Computed values

## rubidium potassium chromium iodide (Rb<sub>2</sub>KCrI<sub>6</sub>) in R-3
r²SCAN+U+rVV10 results
first-neighbor distance r(Cr–I): 2.76 angstrom
first-neighbor distance r(K–I): 3.37 angstrom
first-neighbor distance r(Rb–I): 3.65 angstrom

## Ni<sub>5</sub>Al<sub>3</sub> intermetallic in Cmmm
r²SCAN results
first-neighbor distance r(Ni–Al): 2.38 angstrom
minimum Ni–Ni interatomic distance: 2.47 angstrom

## Ac2Au4ZnSi3 in P-4m2
r²SCAN results
first-neighbor distance r(Au–Si): 2.52 angstrom
first-neighbor distance r(Au–Zn): 2.60 angstrom
first-neighbor distance r(Ac–Si): 3.39 angstrom

## strontium rhodium antimonide (Sr<sub>3</sub>Rh<sub>2</sub>Sb<sub>4</sub>) in C2/m
r²SCAN+rVV10 results
first-neighbor distance r(Rh–Sb): 2.61 angstrom
first-neighbor distance r(Sr–Rh): 3.23 angstrom
first-neighbor distance r(Sr–Sb): 3.33 angstrom

## CaNi(SeO4)2 in R-3
r²SCAN+U results
first-neighbor distance r(Se–O): 1.65 angstrom
first-neighbor distance r(Ni–O): 2.07 angstrom
first-neighbor distance r(Ca–O): 2.80 angstrom

## silver vanadium oxide (AgV<sub>3</sub>O<sub>8</sub>) in P-3m1
r²SCAN results
first-neighbor distance r(V–O): 1.61 angstrom
first-neighbor distance r(Ag–O): 2.54 angstrom

## indium aluminum bromide (InAl<sub>2</sub>Br<sub>8</sub>) in C2/m
r²SCAN+rVV10 results
first-neighbor distance r(Al–Br): 2.26 angstrom
first-neighbor distance r(In–Br): 2.91 angstrom

## MnFe2I6Br2 in P-3
r²SCAN+U+rVV10 results
first-neighbor distance r(Fe–Br): 2.29 angstrom
first-neighbor distance r(Fe–I): 2.59 angstrom
first-neighbor distance r(Mn–I): 2.89 angstrom

## BaPd(NO2)4·H2O in P21/c
r²SCAN results
first-neighbor distance r(H–O): 0.96 angstrom
first-neighbor distance r(N–O): 1.22 angstrom
first-neighbor distance r(Pd–N): 2.03 angstrom
first-neighbor distance r(Ba–O): 2.72 angstrom

## Ta<sub>2</sub>VIr intermetallic in P4<sub>2</sub>/mmc
r²SCAN results
minimum V–V interatomic distance: 2.48 angstrom
minimum Ta–Ta interatomic distance: 2.52 angstrom
first-neighbor distance r(Ta–Ir): 2.79 angstrom

## Cs2YGaBr6 in P21/c
r²SCAN+rVV10 results
first-neighbor distance r(Y–Br): 2.78 angstrom
first-neighbor distance r(Ga–Br): 3.00 angstrom
first-neighbor distance r(Cs–Br): 3.62 angstrom

## CoIrPd intermetallic in I4mm
r²SCAN results
first-neighbor distance r(Co–Ir): 2.54 angstrom
first-neighbor distance r(Co–Pd): 2.65 angstrom

## ScIrSn intermetallic in P-62m
r²SCAN results
first-neighbor distance r(Ir–Sn): 2.70 angstrom
first-neighbor distance r(Sc–Ir): 2.89 angstrom

## W<sub>2</sub>CrRh<sub>9</sub> intermetallic in P4/mmm
r²SCAN results
first-neighbor distance r(W–Rh): 2.64 angstrom
minimum Rh–Rh interatomic distance: 2.69 angstrom
first-neighbor distance r(Cr–Rh): 2.71 angstrom

## PbBa<sub>4</sub>SbO<sub>8</sub> in Cmmm
r²SCAN results
first-neighbor distance r(Sb–O): 1.99 angstrom
first-neighbor distance r(Pb–O): 2.27 angstrom
first-neighbor distance r(Ba–O): 2.49 angstrom

## barium scandium zirconium sulfide (Ba<sub>2</sub>ScZrS<sub>6</sub>) in P2<sub>1</sub>/c
r²SCAN+rVV10 results
first-neighbor distance r(Sc–S): 2.52 angstrom
first-neighbor distance r(Zr–S): 2.52 angstrom
first-neighbor distance r(Ba–S): 3.22 angstrom

## cesium gadolinium yttrium sulfide (Cs<sub>2</sub>GdYS<sub>4</sub>) in P-3m1
r²SCAN+rVV10 results
first-neighbor distance r(Y–S): 2.77 angstrom
first-neighbor distance r(Gd–S): 2.79 angstrom
first-neighbor distance r(Cs–S): 3.46 angstrom

## ZrCo4Sn6 in I-42m
r²SCAN results
first-neighbor distance r(Co–Sn): 2.49 angstrom
first-neighbor distance r(Zr–Co): 3.04 angstrom

## Na<sub>8</sub>P<sub>2</sub>S in C2/m
r²SCAN results
first-neighbor distance r(Na–S): 2.74 angstrom
first-neighbor distance r(Na–P): 2.86 angstrom

## C<sub>12</sub>H<sub>16</sub>BrNO<sub>3</sub> in P-1
r²SCAN+rVV10 results
first-neighbor distance r(C–H): 1.08 angstrom
first-neighbor distance r(C–O): 1.21 angstrom
first-neighbor distance r(C–N): 1.40 angstrom
first-neighbor distance r(C–Br): 2.00 angstrom

## CaLaRu2Sn2 in P4mm
r²SCAN results
first-neighbor distance r(Ru–Sn): 2.68 angstrom
first-neighbor distance r(Ca–Ru): 3.08 angstrom
first-neighbor distance r(La–Ru): 3.09 angstrom

## Ru2Rh3Pt in Cmcm
r²SCAN results
first-neighbor distance r(Ru–Rh): 2.65 angstrom
minimum Pt–Pt interatomic distance: 2.70 angstrom

## Ca<sub>8</sub>P<sub>5</sub>H in I-4
r²SCAN results
first-neighbor distance r(Ca–P): 2.82 angstrom
first-neighbor distance r(Ca–H): 2.88 angstrom

## lithium praseodymium promethium selenide (Li<sub>3</sub>PrPm<sub>2</sub>Se<sub>6</sub>) in C2/m
r²SCAN results
first-neighbor distance r(Li–Se): 2.86 angstrom
first-neighbor distance r(Pm–Se): 2.94 angstrom
first-neighbor distance r(Pr–Se): 2.97 angstrom

## Cd2TeO5 in C2/c
r²SCAN results
first-neighbor distance r(Te–O): 1.89 angstrom
first-neighbor distance r(Cd–O): 2.20 angstrom

## AmTaF7 in P21/m
r²SCAN results
first-neighbor distance r(Ta–F): 1.93 angstrom
first-neighbor distance r(Am–F): 2.48 angstrom

## cesium indium oxide (Cs<sub>2</sub>In<sub>4</sub>O<sub>7</sub>) in P-31m
r²SCAN results
first-neighbor distance r(In–O): 2.06 angstrom
first-neighbor distance r(Cs–O): 3.15 angstrom

## RhPt<sub>9</sub>Cu<sub>2</sub> intermetallic in P4/mmm
r²SCAN results
minimum Pt–Pt interatomic distance: 2.72 angstrom
first-neighbor distance r(Pt–Cu): 2.73 angstrom
first-neighbor distance r(Rh–Pt): 2.74 angstrom

## zirconium cobalt antimonide (Zr<sub>5</sub>CoSb<sub>3</sub>) in P6<sub>3</sub>/mcm
r²SCAN results
first-neighbor distance r(Zr–Co): 2.62 angstrom
minimum Zr–Zr interatomic distance: 2.89 angstrom
first-neighbor distance r(Zr–Sb): 2.96 angstrom

## C<sub>26</sub>H<sub>24</sub>Cl<sub>6</sub>N<sub>2</sub>O<sub>2</sub>Pt in P-1
r²SCAN+rVV10 results
first-neighbor distance r(Pt–Cl): 2.33 angstrom

## S in P212121
r²SCAN+rVV10 results
minimum S–S interatomic distance: 2.02 angstrom

## ZrNb<sub>5</sub>Mo<sub>6</sub> intermetallic in Immm
r²SCAN results
first-neighbor distance r(Nb–Mo): 2.76 angstrom
first-neighbor distance r(Zr–Mo): 2.82 angstrom